Computed values

r2SCAN meta-GGA run on interstitial H in amorphous In-W oxide (In:W = 14:1) (remark: a learned potential made the glass; not checked against measurements; leaves out levels buried in the valence band; some of its traps are shallow in r2SCAN, and may ionise in a larger cell) finished: standard deviation over sites of the filled Kohn-Sham defect level (charge -1, as a hydroxyl beside two trapped electrons) = 0.27 eV